MACE-MPA-0 (machine-learned potential) predicts that Ru7Ag (Fm-3m) (remark: without LO-TO splitting) has a maximum zone-center phonon frequency (no LO-TO splitting) of 203 1/cm.
r²SCAN+D3(BJ) gives C30H32N2O2 (P-1) (at p = 2 GPa) (remark: without LO-TO splitting) a maximum zone-center phonon frequency (no LO-TO splitting) of 3213 1/cm.
MACE-MPA-0 (machine-learned potential) gives Ni3Co4Ru (Pmmm) (remark: without LO-TO splitting) a maximum zone-center phonon frequency (no LO-TO splitting) of 239 1/cm.
Stillinger-Weber (force field) predicts that Hg4CdS2Se3 (Imm2) (remark: without LO-TO splitting) has a maximum zone-center phonon frequency (no LO-TO splitting) of 354 1/cm.
DFT (PBEsol) gives AlZn4Rh5 (P4/mmm) (remark: without LO-TO splitting) a maximum zone-center phonon frequency (no LO-TO splitting) of 342 1/cm.
r²SCAN+D3(BJ)-ATM gives BiGaPt2Zr2 (I-42d) (remark: without LO-TO splitting) a maximum zone-center phonon frequency (no LO-TO splitting) of 231 1/cm.
rVV10 gives C16H30Si2 (P-1) (at p = 1.5 GPa) (remark: doubtful: the cell isn't fully relaxed; without LO-TO splitting) a maximum zone-center phonon frequency (no LO-TO splitting) of 3061 1/cm.
rVV10 predicts that C26H16Se2 (P2_1/c) (remark: without LO-TO splitting) has a maximum zone-center phonon frequency (no LO-TO splitting) of 3112 1/cm.
SevenNet-l3i5 (machine-learned potential) predicts that MgLu2HfO6 (R3) (remark: without LO-TO splitting) has a maximum zone-center phonon frequency (no LO-TO splitting) of 641 1/cm.
DFT (PBEsol) gives AgScTeS (I212121) (remark: without LO-TO splitting) a maximum zone-center phonon frequency (no LO-TO splitting) of 336 1/cm.
DFT (PBEsol) predicts that SnCuNa2Cl6 (R3) (remark: without LO-TO splitting) has a maximum zone-center phonon frequency (no LO-TO splitting) of 237 1/cm.
PET-MAD-S 1.6 (machine-learned potential) predicts that AlHf7N2 (Fm-3m) (remark: without LO-TO splitting) has a maximum zone-center phonon frequency (no LO-TO splitting) of 560 1/cm.